With GLLB-SC, we obtain for vacancy-ordered double perovskite cesium hexachloroplatinate (-1.5% biaxial strain in the (001) plane) a hole mass (harmonic mean over directions) of 4.039 m_e.

Calculations on wurtzite CdSe in P63mc (+2.4% biaxial strain in the (0001) plane, other dimensions held) with PET-OMAD-S (machine-learned potential) (remark: without LO-TO splitting) yield a highest zone-center phonon frequency of 172 cm-1.

With PBEsol, we obtain for NiAs-type titanium arsenide (+0.8% biaxial strain in the (0001) plane) a density of states within about 0.2 eV of the Fermi level of 0.787 states/eV per atom, a mean Fermi velocity of 3.028 10⁵ m/s, an energy relative to the unstrained cell of 0.475 meV/atom and a mean in-plane stress, positive in tension of 1.173 GPa.

Calculations on ReO3 in P6322 (+1.5% biaxial strain in the (0001) plane) with PBE yield a lowest optical phonon at the zone centre (negative if imaginary) of 209.4 cm⁻¹.